Calculated properties

Task: estimate the r2SCAN meta-GGA result for an O atom (bonded to 3 In; 3.58 Å from the defect) at interstitial H (charge +1; as a hydroxyl; nearest metals Ga at 2.5 Å, In at 2.6 Å, In at 2.8 Å, Zn at 2.8 Å and Ga at 2.8 Å) in InGaZnO4 with an amorphous structure (remark: not checked against measurements; a learned potential made the glass; without the cell's charged background, about 0.2 eV higher per unit of positive charge; with the core hole its sign may differ).
Answer: O 1s binding energy shift in the initial-state approximation, relative to the O mean in the pristine film 0.01 eV and O 1s binding energy shift in the initial-state approximation, relative to the same atom without the defect 0.11 eV